Formula, Space group, Method, Remark, Logarithmic derivative of the magnetic moment with respect to volume, Bulk modulus −V(∂P/∂V) [GPa]
Ba4Bi3NiO12, Im-3m, r2SCAN+U, -, 0.11, 122
Au3 Fe1 Sc4, P4/mmm, DFT (r2SCAN), -, 1.65, 101
Ni3 Ti2 Zn1, P-3m1, DFT (r2SCAN), -, 20.8, 172
Al8 Er1 Mn4, I4/mmm, DFT (r2SCAN), 4f moments left out, 1.47, 97.0
Ge4 Mn4 Sc3, Immm, DFT (r2SCAN), -, 0.78, 91.2
O12 P3 Sn4, R3c, DFT (r2SCAN), -, 0.05, 12.3
Cr2MnGa, Imm2, DFT (r2SCAN), -, 1.08, 86.7
Ta6FeIn, Pm-3, DFT (r2SCAN), -, 1.70, 185
Ni2 Rh1, Immm, DFT (r2SCAN), -, 0.87, 226
Fe6 Ga2 N1, P4/mmm, DFT (r2SCAN), -, 0.87, 161
Co1 Cr1 Te4, P2/m, r2SCAN+rVV10, -, 0.43, 43.0
Ni2 Ru1 V1, P4/mmm, DFT (r2SCAN), -, 5.38, 248
Al1 Co2 Zr2, Immm, DFT (r2SCAN), -, 13.3, 137
Fe1 Zn4, I4/m, DFT (r2SCAN), -, 0.81, 109
Cr8 Cu1 Mn3 Se16, R3m, DFT (r2SCAN), -, 0.37, 75.7
NdFeGe2, P-1, DFT (r2SCAN), 4f moments left out, 1.98, 83.9
Ba4 Ir2 O9, P-3m1, DFT (r2SCAN), -, 0.03, 88.8
Ba1 In1 O3, Pm-3m, DFT (r2SCAN), -, 0.23, 117
Al1 Co2 Sc2, Immm, DFT (r2SCAN), -, 3.28, 112
Cu5 Rh3, R-3m, DFT (r2SCAN), -, 8.34, 195
Hf1 Y5 Zn6, Immm, DFT (r2SCAN), -, -0.43, 72.6
Ti2Cu2Ga, P4/mbm, DFT (r2SCAN), -, 3.65, 137
Co1 In3 Tm8, P63mc, DFT (r2SCAN), 4f moments left out, 9.96, 59.2
C2 Fe2 La1, I4/mmm, DFT (r2SCAN), -, 2.77, 166
Al1 Fe3 Ni4, I4/mmm, DFT (r2SCAN), -, 0.58, 183
Co3 Cr1 Ga2 V2, Pn-3m, DFT (r2SCAN), -, 1.85, 192
Co1 Ni1 Pt4, P4/mmm, DFT (r2SCAN), -, 0.35, 239
Nb2 Ru3 Ta1, Pmma, DFT (r2SCAN), -, 2.47, 251
Au1 Co1 Ta2, P4mm, DFT (r2SCAN), -, 2.40, 216
Co3 Fe1 Sb12, R-3, DFT (r2SCAN), -, 3.02, 88.1
Ir2 Ni5 Zn1, Fmm2, DFT (r2SCAN), -, 2.82, 231
Ba6PtCu, R-3, DFT (r2SCAN), -, -0.15, 12.4